NaLiNb2Br12 (Pc), sheet, 1 layer
functional: PET-OMat-S+D3(BJ) (machine-learned potential)
energy of cleavage: 0.3 J/m²

Bi2Sb2S3Te3 (Cm), 2D form, 1 ML
functional: PBE+D3(BJ)
energy of cleavage: 0.4 J/m²

ZrAsBr (P3m1), 2D form, 3-layer slab
functional: MACE-MPA-0+D3(BJ) (machine-learned potential)
energy of cleavage: 0.6 J/m²

ZrSSe (P3m1), 2D form, 4-layer slab
functional: PET-OMAD-S+D3(BJ) (machine-learned potential)
energy of cleavage: 0.8 J/m²

InGaSe2 (Cm), 2D form, 3-layer slab
functional: r2SCAN+D3(BJ)
energy of cleavage: 0.4 J/m²

CaCdBr4 (C2/m), 2D form, 2-layer slab
functional: PBE+D3(BJ)
energy of cleavage: 0.2 J/m²

Sb4S3Se3 (Pmc2_1), 2D form, 2-layer slab
functional: MACE-MPA-0+D3(BJ) (machine-learned potential)
energy of cleavage: 0.5 J/m²

NbWS4 (Cm), 2D form, 2-layer slab
functional: PBE+D3(BJ)
energy of cleavage: 0.6 J/m²

WSSe (Cm), sheet, 2 layers
functional: PBE+D3(BJ)
energy of cleavage: 0.6 J/m²

MnSnH3 (Cmcm), 2D form, 1 ML
functional: DFT-LDA
energy of cleavage: 0.3 J/m²

MgPb3O4 (I4mm), 2D form, 2-layer slab
functional: vdW-DF-C09
energy of cleavage: 0.4 J/m²

ZrSnS4 (P2/m), 2D form, 4-layer slab
functional: PBE+D3(BJ)
energy of cleavage: 0.4 J/m²